Simulation summary

LAK on r2SCAN geometries predicts that a Ga atom (bonded to 5 O; 3.94 Å from the defect) at an O vacancy (charge 0; the missing O was bonded to 2 In and 1 Ga; nearest metals In at 1.5 Å, In at 2.0 Å, Ga at 2.9 Å, Ga at 3.2 Å and In at 3.2 Å) in underdense amorphous InGaZnO4 of density 5.53 g/cm³ (remark: such values missed their lab check; a learned potential made the glass) has a ⁷¹Ga quadrupolar coupling constant C_Q of 22.9 MHz.
r2SCAN predicts that F on C's site next to P on Si's site in 4H-SiC (P63mc) (in its lowest form at each charge) (remark: not checked against measurements) has a relaxation volume ΔV_rel of the +1 charge state, Fermi energy at the valence band edge of 5.9 Å^3, a relaxation volume in charge state +1 with the Fermi level at the conduction band minimum of 6.3 Å^3, a strain derivative of the defect formation energy, dE_f/dε, for biaxial tension in the (001) plane, q = +1, E_F at the VBM of -217 meV/%, a strain derivative of the defect formation energy for uniaxial stress along [100] (tensile strain positive), charge state +1, E_F at the VBM, minimum over defect orientations of -116 meV/% and a max ∂E_form/∂ε for [100] uniaxial stress, tension positive, maximum taken over orientations, charge state q = +1, ε_F = VBM of -67 meV/%.
transition-state theory on rev-vdW-DF2//r2SCAN+rVV10 predicts that tetrakis(dimethylamido)hafnium adsorbed on a full inhibitor layer of acetic acid (bound by AcOH → C2H3O2* + H*; 3.2 per nm²) on bare C54-TiSi2(001) (1.57 nm² cell, gas at 10 Pa) (remark: not checked against measurements; the slab has a lower form; with estimated vibrations) has a log10 θ_mol,eq (fractional, non-reactive) at 250 °C of -8.5.
r2SCAN on HSE06 geometries gives a vacancy of Hf in monoclinic HfO2 (P21/c) (charge +1, spin 1/2, about C1 symmetry) (remark: a lower, rearranged state exists; the state is in doubt) a combined contribution of all hafnium atoms to the net spin magnetisation of -0.03 electrons and a combined contribution of all oxygen atoms to the net spin magnetisation of 1.03 electrons.